With r²SCAN+rVV10, we obtain for YBi (space group P63/mmc) a Fermi-level DOS including spin-orbit effects of 0.17 per eV per atom. Calculations on trigonal Pt3Rh2Se10 (space group P-3m1, #164) with r²SCAN+rVV10 yield a Fermi-level DOS including spin-orbit effects of 0.28 per eV per atom. With r²SCAN, we obtain for ZrCoPtIn (space group F-43m) a Fermi-level DOS including spin-orbit effects of 0.26 per eV per atom. With r²SCAN, we obtain for Ag3Au5 (space group Cmmm) a Fermi-level DOS including spin-orbit effects of 0.25 per eV per atom. Calculations on monoclinic Sr3Pd4Sn4 (space group C2/m, #12) with r²SCAN yield a Fermi-level DOS including spin-orbit effects of 0.46 per eV per atom. Calculations on La6FeBi2 (space group P-62m) with r²SCAN+rVV10 yield a Fermi-level DOS including spin-orbit effects of 1.30 per eV per atom. Calculations on tetragonal Co6RhPt (space group P4/mmm, #123) with r²SCAN yield a Fermi-level DOS including spin-orbit effects of 0.66 per eV per atom and an E_coh (SOC) of 4.81 eV per atom. With r²SCAN, we obtain for tetragonal NiRh3Ir12 (space group P4/mmm, #123) a Fermi-level DOS including spin-orbit effects of 0.97 per eV per atom and an E_coh (SOC) of 6.06 eV per atom. With r²SCAN, we obtain for tetragonal La2NiIr3Ga4 (space group P-4m2, #115) a Fermi-level DOS including spin-orbit effects of 0.58 per eV per atom. Calculations on tetragonal MoRhPt2 (space group I-4m2, #119) with r²SCAN yield a Fermi-level DOS including spin-orbit effects of 0.88 per eV per atom. Calculations on orthorhombic ThAl (space group Cmcm, #63) with r²SCAN yield a Fermi-level DOS including spin-orbit effects of 0.67 per eV per atom. With r²SCAN, we obtain for orthorhombic Ni5Rh6Pt (space group Cmmm, #65) a Fermi-level DOS including spin-orbit effects of 1.11 per eV per atom and an E_coh (SOC) of 4.94 eV per atom.